Simulation summary

CH3NH3C4H5O6 (P1) / r2SCAN+rVV10 / splitting of the top two valence bands 0.49 eV
Co4La2Ge3Sb (#99) / DFT (r2SCAN) / Ge 4s orbital occupancy per atom 1.4 / centroid of the occupied Ge 4s PDOS (EF = 0) -9.07 eV / Ge 4p orbital occupancy per atom 3.0 / centroid of the occupied Ge 4p PDOS (EF = 0) -3.24 eV / Sb 5s orbital occupancy per atom 1.5 / centroid of the occupied Sb 5s PDOS (EF = 0) -10.26 eV